First-principles data

With r2SCAN, we obtain for melt-quenched amorphous Zr–Nb–Si–P (62 at.% Zr, 22 at.% Nb, 6 at.% Si and 10 at.% P) (remark: a learned potential made the glass; this method failed its lab check) a thermal conductivity κ at 600 K of 9.71 W m⁻¹ K⁻¹.
Calculations on melt-quenched amorphous W–Si–B (70 at.% W, 13 at.% Si and 17 at.% B) with r2SCAN (remark: a learned potential made the glass; this method failed its lab check) yield a thermal conductivity κ at 600 K of 9.35 W m⁻¹ K⁻¹.